V_P near the Al2O3/InP(001) interface with In termination, 7.9 Å into the InP from interface 2, the lower cation-terminated (001) face of InP against Al2O3, at a site bonded to 4 In
functional: HSE06
remark: one site in one model; this method missed its lab check
a_iso (115In, atom with the most spin, q = +2): 795.2 MHz